- orthorhombic BaCl2 (Pnma), (010) surface, 9.3 Å film: PBE+D3(BJ) electron affinity 1.60 eV
- AgTaS3 (Cmcm), (110) surface, 6.5 Å film: WC electron affinity 5.07 eV
- Al3P2As (Imm2), (100) surface, 7.8 Å film: HSE06@PBE electron affinity 4.05 eV
- B3 TiC(110), film 8.3 angstroms in thickness: GGA-PBE electron affinity 2.97 eV